DD-r2SCANH run on aluminium monosulfide (No. 42) finished: computed band gap = 2.9 eV
DFT-HSE06 run on Rb3PSe4 (I-43m), on the lattice of Rb3SbSe4 finished: computed band gap = 2.9 eV
evGW@r2SCAN run on Cd2Cs2SSe2 (No. 12), -2% biaxial strain in the (100) plane finished: computed band gap = 3.0 eV
GAM run on IrSrAs (No. 194) finished: computed band gap = 0.0 eV
DFT-r2SCAN run on Sn3SiGe4 (P-43m) (remark: doubtful: the gap is so narrow that the bands may be crossed or inverted) finished: computed band gap = 0.1 eV
optB88-vdW run on cadmium(II) selenide (No. 225) finished: computed band gap = 0.0 eV [observed: CdSe (P63mc): band gap 1.74 eV (300 K)]
DFT (LDA) run on PtSeSO8 (No. 8), +0.8% biaxial strain in the (010) plane finished: computed band gap = 1.7 eV
r2SCAN+SOC run on Zn3Sc6CdMg2 (No. 65) finished: computed band gap = 0.0 eV
DFT-PBEsol run on Ag2GeTe2Se (No. 36), on the lattice of Ag2GeTe2S (remark: doubtful: the gap is so narrow that the bands may be crossed or inverted) finished: computed band gap = 0.1 eV
DFT-HSE06 run on hexagonal magnesium boronitride, +0.75% biaxial strain in the (0001) plane finished: computed band gap = 2.5 eV
DFT (LDA) run on ordered In0.75Ga0.25P0.75As0.25 (No. 160) (remark: doubtful: the gap is so narrow that the bands may be crossed or inverted) finished: computed band gap = 0.0 eV
DFT-HSE06 run on Pb3Sn2Se2Te3 (No. 160), -0.8% uniaxial strain along [1-100] finished: computed band gap = 0.5 eV
DD-RSH-CAM run on CsRbTe (P4/nmm), +3% biaxial strain in the (001) plane finished: computed band gap = 3.6 eV
WC run on CsH2I (No. 59), +0.8% biaxial strain in the (001) plane finished: computed band gap = 4.3 eV
PBEsol+DMFT run on Z-phase CrTaN (No. 129), -1.5% biaxial strain in the (001) plane finished: computed band gap = 0.0 eV
BEEF-vdW run on AgYGe (No. 186) finished: computed band gap = 0.0 eV
HISS run on ordered Sn0.5Ge0.5 (No. 156) finished: computed band gap = 0.4 eV
DFT-r2SCAN run on Y6AsPS4 (No. 12) finished: computed band gap = 0.0 eV
HSEsol run on CoCd4 (No. 87), +2.25% biaxial strain in the (001) plane finished: computed band gap = 0.0 eV
DFT-HSE06 run on SnSi4Ge2C (No. 8), -4.5% biaxial strain in the (001) plane, other dimensions held finished: computed band gap = 0.0 eV
TPSSh run on marcasite-type FeSe2 (Pnnm), at 8 GPa (remark: doubtful: the k-points may have missed a band edge, or a crossing of bands) finished: computed band gap = 1.4 eV [observed: FeSe2 (orthorhombic, Pnnm) at ambient pressure: band gap 1.0 eV]
evGW@r2SCAN run on Mg4STe3 (Pmm2) finished: computed band gap = 3.6 eV
optB88-vdW run on Mo2WS4Te2 (No. 8), +2% uniaxial strain along [010] finished: computed band gap = 0.7 eV
DFT-PBEsol run on ordered Mg0.25Cd0.25Hg0.5Se (No. 121), +0.8% uniaxial strain along [100] finished: computed band gap = 0.2 eV